compound  space group  method  remark  LO phonon at Γ [cm⁻¹]
corundum-type Mg4Ta2O9  P-3c1  PBE0  the highest of several in any direction  820
alpha-Mn$_{3}$O$_{4}$  -  revPBE  the highest of several in any direction  613